Calculated properties

Formula, Case, Method, Remark, "log10 of net reaction events per site per second at 250 °C, disregarding competing reactions", "log10 of net reaction events per site per second at 400 °C, disregarding competing reactions", "log10 of net reaction events per site per second at 550 °C, disregarding competing reactions"
bare Pt(111), "reaction [C4H9S]* + MoCl5 → Cl* + [C4H9S]MoCl4 at a full inhibitor layer of butanethiol (bound by BuSH → C4H9S* + ½ H2; 5.4 per nm²), 1.67 nm² cell, gas at 10 Pa", transition-state theory on r2SCAN+rVV10, "not checked against measurements; a lower path may exist; each molecule is taken to wait as the bound ion; from a constrained structure, not a true saddle; the adsorbed precursor is ionized, so this holds only at about one per cell; the separated products may be too high; the top may be a constrained point on the way into the layer; with estimated vibrations", -7.3, -5.8, -4.9